Computed values

monoclinic ZrO2 (space group P21/c, no. 14), complex of hafnium incorporated on the zirconium sublattice and germanium incorporated on the zirconium sublattice, +1 charge state, S = 1/2, symmetry close to C1
functional: HSE06
total net spin on germanium atoms: 0.00 electrons
total net spin on hafnium atoms: -0.01 electrons
total net spin on oxygen atoms: 1.04 electrons
total net spin on zirconium atoms: -0.02 electrons

the reaction NH3* → NH2* + H* on Ir(211) precovered with 1.6 acac per nm², 1.82 nm² cell, acac: acetylacetonate
functional: harmonic transition-state theory on rev-vdW-DF2
remark: this method missed its lab check on clean surfaces' barriers; the layer has a lower arrangement that the search missed; counts from the reactant's rearranged layer; the search may have missed a lower arrangement of the layer
300 °C reverse rate constant per site at unit coverages, log10(k/s⁻¹): -0.2

(101) surface of α-cristobalite SiO2 with 4.9 Q³ silanols per nm², reaction Ga-O-H* + InMe3 → Ga-O-InMe2* + CH4 (next cycle's ligand exchange; following O-H* + GaMe3 → O-GaMe2* + CH4 and then O-GaMe2* + H2O → O-GaMe(OH)* + CH4 and then O-GaMe(OH)* + H2O → O-Ga(OH)2* + CH4; the grafted Ga is bonded to one O and one OH of the surface), cell area 1.63 nm²
functional: r²SCAN+rVV10
remark: the reference surface relaxed to a lower form; the starting fragment isn't quite the equation's
saddle-point distance R(H···C) of the bond formed in the reaction: 1.48 Å
saddle-point distance R(In···O) of the bond formed in the reaction: 2.30 Å
TS bond length of the scissile O-H bond: 1.18 Å
TS bond length of the scissile In-C bond: 2.37 Å
saddle-point imaginary-mode frequency (lower bound): 896 1/cm

clean (110) surface of RuAl, surface Ru atom (bonded to 6 Al and 4 Ru, and to C and Co of the adsorbate; level with the adsorbate-free surface's top heavy atom) beside intact adsorbed dicobalt hexacarbonyl tert-butylacetylene, θ = 1.00 nm⁻²
functional: r²SCAN ΔSCF on r²SCAN+rVV10 geometries
remark: its lab check passed, but had no case like this; partly dissociated, with a bond stretched by over 18%; at best metastable, as a reacted form is lower
E_B(Ru 3d5/2) − E_B(substrate Ru 3d5/2): 0.30 eV
Ru 3d5/2 BE shift from the substrate line (initial-state part only): 0.26 eV
screening component of the substrate-referenced ruthenium 3d5/2 binding-energy shift: 0.04 eV

amorphous In-Ga-Zn oxide (In:Ga:Zn = 10:1:1), O atom (bonded to 3 In and 1 Zn; 2.44 Å from the defect) at an O vacancy (charge +2; the missing O was bonded to 3 In and 1 Zn; nearest metals In at 2.0 Å, Zn at 2.2 Å, In at 2.2 Å, In at 2.9 Å and Zn at 3.1 Å)
functional: r2SCAN
remark: such values missed their lab check; a learned potential made the glass; includes a lasting rearrangement of the glass
¹⁷O quadrupolar coupling constant C_Q: -2.50 MHz
asymmetry parameter η of the electric field gradient tensor: 0.74

gaseous WO(CH3)2F2
functional: ωB97X-D3(BJ)
total dipole moment: 2.06 D

the reactant complex of the gas-phase oxidative addition RhH(CO)3 + N2H4 → RhH(NH2)2(CO)3, singlet
functional: ωB97X-D3(BJ)
length of the N-N bond cleaved in the reaction: 1.43 Å
Mayer BO for the N-N bond that undergoes cleavage: 1.07
Rh-N distance, shorter of the reaction's new bonds: 2.23 Å
rhodium–nitrogen Mayer bond order for the shorter bond formed during the reaction: 0.36
Rh–N distance for the longer bond formed in the reaction: 3.08 Å
bond order from Mayer analysis of the longer Rh–N bond formed on going from reactants to products: 0.00

a single Ge adatom on diamond(111), with one H on each top C atom
functional: transition-state theory on HSE06//r²SCAN+rVV10 with r²SCAN+rVV10's prefactor
remark: the same calculation in r2SCAN+rVV10 missed its lab check on barriers; only a scale, as the barrier is under 3 kT
single-path hopping rate in the most favorable direction at 25 °C: 2.5e+11 s⁻¹
single-path hopping rate in the most favorable direction at 100 °C: 3.4e+11 s⁻¹
single-path hopping rate in the most favorable direction at 250 °C: 4.9e+11 s⁻¹
single-path hopping rate in the most favorable direction at 400 °C: 6e+11 s⁻¹

(0001) Al0.25Ga0.75N capped with Al2O3, O atom (bonded to 3 Al at 1.74 to 1.79 Å; 2.9 Å from the defect's centre; 1.2 Å into the amorphous Al2O3 from the interface at the N face (000-1) of Al0.25Ga0.75N) at an N dangling bond (backed by three Al) with S in place of the N (charge 0; 0.7 Å into the Al0.25Ga0.75N from the interface at the N face (000-1) of Al0.25Ga0.75N) in a stack
functional: r²SCAN ΔSCF on HSE06 geometries
remark: atoms' shifts narrowly missed their lab check; one small model of the interface; the glass has partly ordered
change in the same atom's O 1s binding energy on introducing the defect: -0.19 eV

Sr-doped tetragonal (P42/nmc) Hf0.5Zr0.5O2 with Sr on 3.12% of cation sites and compensating vacancies on 1.56% of O sites, coherent with the (001) plane of the polar phase at -2% biaxial strain, in its own most stable orientation, one SQS supercell (Zr16Hf15SrO63)
functional: r²SCAN+rVV10
mean interatomic distance from Sr to its bonded neighbors: 2.445 Å

clean (10-10) face of beta-Si3N4, etch step F2(g) → 2 F (each on 1 Si), with the surface's N-Si and N-Si and N-Si parted (F2 breaking its F-F bond), cell area 1.32 nm²
functional: r²SCAN+rVV10
remark: charges from the smooth valence density
total Bader charge of the gas-derived atoms in the adsorbed product state: -1.69 e

m-HfO2, complex of yttrium incorporated on the hafnium sublattice and tungsten incorporated on the hafnium sublattice, charge -1, spin 1, about C1 symmetry, nucleus: Y with 7 O at 2.17 to 2.36 Å, part of the defect, 3.31 Å from the atom with the most spin
functional: DD-PBE0 on HSE06 geometries
Voronoi spin population of the atom: 0.001 electrons